[r2SCAN] Rh atom inserted into amorphous Ga2O3, charge +3, mean over cells' lowest sites (remark: this method missed its lab check; a learned potential made the glass): shortest interatomic distance from Rh = 1.91 angstrom
[r2SCAN] Rh_i in a-C:H with 36 at.% H, charge 0, mean over cells' lowest sites (remark: this method missed its lab check; the glass is a bond-switching model): shortest interatomic distance from Rh = 2.06 angstrom